{"compound": "WOSe", "space_group": "P312", "method": "r2SCAN+rVV10", "density [g/cm³]": 9.60, "energy above competing phases [meV/atom]": 34, "cohesive energy [eV/atom]": 6.00, "states at Fermi level [per eV per atom]": 0.02}